{"formula": "cubic ordered Hf0.5Zr0.5W2", "sg": "F-43m", "xc": "r²SCAN", "enthalpy of formation [eV/atom]": -0.1}
{"formula": "orthorhombic Ga2PdZr", "sg": "Cmcm", "xc": "r²SCAN", "enthalpy of formation [eV/atom]": -0.7}
{"formula": "damiaoite (In2Pt)", "case": "non-spin-polarized", "xc": "r²SCAN", "enthalpy of formation [eV/atom]": -0.6}
{"formula": "Ni2SbTe2", "sg": "P63/mmc", "xc": "r2SCAN+rVV10", "enthalpy of formation [eV/atom]": -0.3}
{"formula": "orthorhombic CdPSb", "sg": "Pna2_1", "xc": "r2SCAN+rVV10", "enthalpy of formation [eV/atom]": 0.0}
{"formula": "orthorhombic Br4LiTe", "sg": "Cccm", "xc": "r2SCAN+rVV10", "enthalpy of formation [eV/atom]": -0.8}
{"formula": "Ba15VP48", "sg": "P1", "xc": "r2SCAN+rVV10", "enthalpy of formation [eV/atom]": -0.8}
{"formula": "NbAl2", "sg": "P63/mmc", "xc": "r²SCAN", "enthalpy of formation [eV/atom]": -0.4}
{"formula": "monoclinic Ba2O4V", "sg": "P2_1/c", "xc": "r²SCAN", "enthalpy of formation [eV/atom]": -3.0}
{"formula": "tetragonal ordered Cd0.5Zn0.5Se", "sg": "I-42d", "xc": "r2SCAN+rVV10", "enthalpy of formation [eV/atom]": -0.8}
{"formula": "hcp Lu", "case": "non-spin-polarized", "xc": "r2SCAN+rVV10", "enthalpy of formation [eV/atom]": 0.0}
{"formula": "orthorhombic Ga5Ge", "sg": "Cmmm", "xc": "r²SCAN", "enthalpy of formation [eV/atom]": 0.2}
{"formula": "orthorhombic Fe4Ni5Zn", "sg": "Pmmm", "xc": "r²SCAN", "enthalpy of formation [eV/atom]": -0.1}
{"formula": "cubic Pt7Tm", "sg": "Fm-3m", "xc": "r²SCAN", "enthalpy of formation [eV/atom]": -0.6}
{"formula": "orthorhombic Cr11Si24Te", "sg": "F222", "xc": "r2SCANh", "enthalpy of formation [eV/atom]": 0.1}
{"formula": "rhombohedral Bi15MoS48Sc16", "sg": "R3", "xc": "r²SCAN", "enthalpy of formation [eV/atom]": -1.3}